Formula	Symmetry	Case	Functional	Remark	Surface energy γ [J m-2]
N₉O₄Zr₁₂	#166	(0001) slab	r²SCAN	-	0.11
SrCa2CuZn2Si3	Cmcm	(101) surface	LDA	-	1.15
thiogallate-type Al₂CdS₄	-	(101) slab	r²SCAN	may be polar	0.62
LaRuGe	P21/c	(100) surface	r²SCAN	-	0.78
Cu₃In₅S₆Sb₂	#217	(211) slab	r²SCAN	-	0.47
ordered AlAs₀.₂P₀.₈	#36	(530) slab	r²SCAN	-	0.90
BeP₂Rb₂Zn	#51	(100) slab	r²SCAN	-	0.48
AlLiN₂Sr	#14	(100) slab	r²SCAN	-	1.16
Ag₃LuS₆Sb₂	#146	(112̄3) slab	r²SCAN+rVV10	-	0.44
BeHgO₄Si	#82	(100) slab	r²SCAN	-	0.89
Cs3TiS3	C2/m	(22-1) surface	r²SCAN	perhaps lowered by a distortion	0.24
HfNi₂Ta₃	#42	(021) slab, NSP calculation	r²SCAN	-	2.74